First-principles data

We ran r2SCAN ΔSCF on r2SCAN+rVV10 geometries on a surface Cu atom (bonded to 8 Cu, and to Sn of the adsorbate; level with the adsorbate-free surface's top heavy atom; one of 2 alike) beside reacted Sn(NMe2)4 (split into C6H18N3Sn (on Cu) and C2H6N (on Cu)) on adsorbate-free Cu(100) (adsorbate coverage of 0.99 per nm²) (remark: its lab check passed, but had no case like this; other products may be lower) and found that its binding energy of the Cu 2p3/2 photoemission line (zero at the Fermi level, calibrated using one measured line) is 932.78 eV, its Cu 2p3/2 core-level shift with respect to the substrate line is -0.02 eV, its Cu 2p3/2 CLS in the initial-state approximation, relative to the substrate peak is -0.20 eV and its Cu 2p3/2 XPS shift due to final-state effects, measured from the substrate's own peak is 0.18 eV.